Calculated properties

Formula; Symmetry; Functional; Remark; Result
monoclinic GdCu8Mg3InSi3Te4Se12; Pm; r²SCAN; the magnetic order is undecided; "largest atomic moment 6.99 μB; magnetisation 0.11 T; lead of parallel spins over the best other order -1 meV per magnetic atom"
hexagonal Ba2Cu; P63/mmc; r2SCAN+rVV10; -; "largest atomic moment 0.05 μB; magnetisation 0.04 T; size of the spin polarisation at Fermi level 5 %"
orthorhombic Cu2Sc2O5; Pna21; GGA-PBEsol; -; "largest atomic moment 0.57 μB; magnetisation 0.00 T; lead of parallel spins over the best other order -5 meV per magnetic atom"
Mn4Al5Si3; Cm; r²SCAN; -; "largest atomic moment 0.89 μB; magnetisation 0.00 T; size of the spin polarisation at Fermi level 0.00 %; lead of parallel spins over the best other order -23 meV per magnetic atom"
TaNb2O6; Pbcn; r²SCAN; the magnetic order is undecided; "largest atomic moment 0.28 μB; magnetisation 0.14 T; size of the spin polarisation at Fermi level 62 %; lead of parallel spins over the best other order 1 meV per magnetic atom"
cubic Co3ZnB; Pm-3m; r²SCAN; -; "largest atomic moment 1.47 μB; magnetisation 0.90 T; size of the spin polarisation at Fermi level 1 %; lead of parallel spins over the best other order 17.8 meV per magnetic atom"
triclinic PbBi30TcSe40S8; P1; r2SCAN+rVV10; the magnetic order is undecided; "largest atomic moment 1.97 μB; lead of parallel spins over the best other order 0.0 meV per magnetic atom"
monoclinic Co4GaGeAs2; Pm; r2SCAN+rVV10; -; "largest atomic moment 1.00 μB; magnetisation 0.00 T; size of the spin polarisation at Fermi level 0.00 %"